PBEsol run on Cs2HgGeSe4 (I-4) finished: lowest optical phonon at the zone centre (negative if imaginary) = 20.57 cm⁻¹
HSE06 run on CoAlCu (I4mm) finished: lowest optical phonon at the zone centre (negative if imaginary) = 200.2 cm⁻¹
r2SCAN run on MgIrGa (I4mm), +2% biaxial strain in the (001) plane finished: lowest optical phonon at the zone centre (negative if imaginary) = 157.6 cm⁻¹
PBEsol run on Ta2Si (I4/mcm), +1.2% biaxial strain in the (110) plane finished: lowest optical phonon at the zone centre (negative if imaginary) = 102.6 cm⁻¹
MACE-MPA-0 (machine-learned potential) run on BaCa2Zn2 (Cmmm) (remark: doubtful: it relaxed to a cell whose proportions differ from the given one's by over 8%) finished: lowest optical phonon at the zone centre (negative if imaginary) = 45.11 cm⁻¹
PBEsol run on SrAgPdSi2 (I-4m2) finished: lowest optical phonon at the zone centre (negative if imaginary) = 89.57 cm⁻¹, resistivity from phonons at 300 K (in the basal plane) = 19.55 μΩ cm, resistivity from phonons at 300 K (along c) = 10.97 μΩ cm, electron-phonon coupling constant λ = 0.391, electrons' mean free path at 300 K = 8.443 nm
PBEsol run on Hf3TaN3 (R3m) finished: lowest optical phonon at the zone centre (negative if imaginary) = 59.36 cm⁻¹
Tersoff (force field) run on ordered Si0.5Ge0.5 (R-3m), +3% biaxial strain in the (11-20) plane, other dimensions held finished: lowest optical phonon at the zone centre (negative if imaginary) = 83.28 cm⁻¹